thallium bismuth ditelluride (TlBiTe2) in R-3m, (10-11) surface plane, top layer a half layer of Bi, then Te by r²SCAN+rVV10 -> tensile surface stress averaged over directions 0.1 N/m
4H-zinc(II) sulfide, phosphorus at the sulfur position (P_S), 2a site at x = 0, y = 0, z = 0.19, growth conditions giving the lowest defect formation energy by r²SCAN with HSE06 band edges -> formation energy with Fermi level in mid gap 0.61 eV
CsTmSiS4 in P2_12_12_1, (001) surface plane, top layer Cs, then S by r²SCAN+rVV10 -> surface energy 0.26 J/m²
mercury lead phosphide (HgPbP14) in Pnma, carbon at the phosphorus position (C_P), Wyckoff site 4c, atomic coordinates 0.09, 0.25, 0.39 by r²SCAN with HSE06 band edges (remark: further charges may be stable) -> unpaired electrons (charge 0) 1, unpaired electrons (charge -1) 0.00
BaBiBS4 in C2/m, sulfur on the boron site (S_B) by r²SCAN with HSE06 band edges -> emission width at 300 K (electron capture at charge 0) 0.58 eV
silicon(IV) oxide (SiO2) in Cc, lithium at an interstitial site (Li_i) by r²SCAN with HSE06 band edges -> unpaired electrons (charge +1) 0.00, unpaired electrons (charge 0) 1
SrPt4P6 in C2/c, neutral P vacancy, site 8f at 0.11 0.48 0.69, P-rich by DFT (r2SCAN) -> unrelaxed formation energy 4.36 eV, change of net moment 1 μB
yttrium bismuth oxide (YBiO3) in Pnma, tin at the bismuth position (Sn_Bi) by DD-RSH-CAM -> transition level above valence band (+1/-1) 2.46 eV, transition level below conduction band (+1/-1) 2.07 eV
elemental silicon (Si), gallium–carbon defect pair (Ga_Si–C_Si) by hybrid DFT (HSE06) (remark: shallow levels aren't counted) -> only stable charge -1 e
sodium platinum selenide (Na2PtSe2) in Cmc2_1, sodium self-interstitial (Na_i) by hybrid DFT (HSE06) -> transition level above valence band (+1/0) 1.76 eV, transition level below conduction band (+1/0) 0.06 eV
manganese aluminum germanide (MnAlGe) in Pnma, (210) surface plane, top layer MnAlGe, then MnAlGe by DFT (r2SCAN) -> moment within spheres of topmost atoms (Mn) 3.63 μB
Rb5InPb8 intermetallic in R-3m, (01-12) surface plane, top layer Rb (out of RbPb), then Pb (out of RbPb) and Rb, from the bulk band edges by hybrid DFT (HSE06) -> electron affinity 1.91 eV